Calculated properties

Y3PdAg2 (P-3m1), (11-20) surface, 10.0 Å film | rMS-RPBEl (remark: doubtful: it includes the strain energy of another functional's geometry) | specific surface energy 0.97 J m-2
Mg2CrCo3S8 (R-3m, No. 166), Zn_Co defect, 1/6 substitution | r2SCAN+rVV10 (remark: not the ground state; doubtful: the moment doesn't fit the electron count, so bands are partly filled on this k-mesh) | total spin magnetic moment of the cell 5.222 μB | maximum local spin moment 2.774 μB
Ta2W2Se7Te (Pm, No. 6), neutral Se_i defect, 24 atoms per supercell, pure elements as reference | HSE06 (remark: doubtful: it includes the strain energy of another functional's geometry) | defect formation energy 2.43 eV
Cd3Sn2PbAs3Sb3 (Cm, No. 8) | PET-OMat-S (machine-learned potential) | G_VRH 13.40 GPa | modulus of elasticity (Hill average) 35.70 GPa | highest phonon frequency at q = 0 for the cell used in the calculation 205.4 cm⁻¹ | mixing energy relative to CdSnAsSb and CdPbAsSb in the R3m structure -1.194 meV atom⁻¹ | Poisson's ratio (Hill) 0.332 | isotropic aggregate V_P 3.060 km s⁻¹
zinc-blende boron nitride, Co_B defect, 12.5% Co-doped | r2SCAN | a-axis lattice constant 3.723 Å | average of the 4 shortest interatomic distances from the doping site 1.765 Å | change in average atomic volume 9.680 %
Cd5ZnSe6 (P31m, No. 157), (10-10)-oriented surface, 6.4 Å thin film | HSE06 | calculated E_g^dir 2.639 eV
B5N4As (Imm2, No. 44), Al_B defect (next to 3 N), 1/25 substitution | SOGGA (remark: doubtful: it includes the strain energy of another functional's geometry) | substitutional energy 1.54 eV
KEuPdO3 (C2/m), (100) surface, 12.6 Å film | PBEsol | maximum local spin moment 6.208 μB
Co2CuAl2 (R-3m, No. 166), Ga_Co defect, 1/14 substitution | SOGGA | D(E) averaged from about 0.4 eV below to about 0.4 eV above E_F 0.960 states/eV per atom | spin polarisation near the Fermi level -46.02 % | maximum local spin moment 1.217 μB
Mg2Zn6SeS3Te4 (Fmm2, No. 42) | HSE06 | atomic volume 25.5 Å3/atom
Y3Cu8Ga (Cm, No. 8), Sc_Y defect (next to 12 Cu, 1 Ga and 3 Y), 1/9 substitution | rev-vdW-DF2 (remark: doubtful: it includes the strain energy of another functional's geometry) | substitutional energy 0.03 eV
NaCdSbS3 (C2/c, No. 15), neutral V_S defect (6-fold site), 24-atom simulation cell | optB88-vdW | calculated maximum bandgap in the neighbourhood of the Fermi energy 0.738 eV | calculated electronic gap between occupied and empty levels 0.738 eV
CsGeSb (Cmc2_1, No. 36) | PET-MAD-S 1.6+D3(BJ) (machine-learned potential) | atomic volume 35.4 Å3/atom
SrPt2GaGe (P4/nmm, No. 129), (100)-oriented surface, 6.5 Å thin film | PBEsol | specific surface energy 0.98 J m-2
Ba2AgAuSb2 (P-6m2, No. 187), neutral V_Au defect, 24 atoms per supercell, pure elements as reference | SevenNet-l3i5 (machine-learned potential) | defect formation energy 0.75 eV
Ta2WMo3N4 (P4mm, No. 99), (110)-oriented surface, 4.2 Å thin film | HSE06 (remark: doubtful: it includes the strain energy of another functional's geometry) | specific surface energy 2.22 J m-2